Computed values

low-density a-InGaZnO4 model with ρ = 4.75 g·cm⁻³, Zn atom (bonded to 3 O; to 4 O without the defect; 2.26 Å from the defect) at an O vacancy (charge 0; the missing O was bonded to 1 In and 3 Zn; nearest metals Zn at 1.6 Å, In at 1.6 Å, Zn at 2.3 Å, Zn at 3.0 Å and Zn at 3.1 Å); HSE06 on r²SCAN geometries (remark: such values missed their lab check; a learned potential made the glass; includes a lasting rearrangement of the glass; the sign means little, as η is near 1); C_Q(⁶⁷Zn) 41.9 MHz